Calculated properties

When the (010) face of ZnAlSbTe in Pmn2_1 is calculated with r2SCAN, the ionization energy is 5.0 eV.
We ran r2SCAN+rVV10 on the (0001) face of BiAlTeO6 in P-31c and found that its ionization energy is 5.4 eV.
When the (102) face of FePO4 (iron phosphate) in Pbca is calculated with r2SCAN+U, the ionization energy is 8.0 eV.
When the (100) face of Mg27Se26S in Fm-3m is calculated with r2SCAN, the ionization energy is 5.5 eV.
We ran r2SCAN on the (010) surface of SiTe in Cmc21 and found that its ionization energy is 4.7 eV.
We ran r2SCAN+rVV10 on the (100) face of Y4Se5S in C2/m and found that its ionization energy is 5.2 eV.
When the (20-1) face of Sc2InS4 (scandium indium sulfide) in C2/m is calculated with r2SCAN, the ionization energy is 5.6 eV.
We ran r2SCAN+rVV10 on the (0001) face of TbBr (terbium monobromide) in R-3m (remark: 4f levels left out) and found that its ionization energy is 4.7 eV.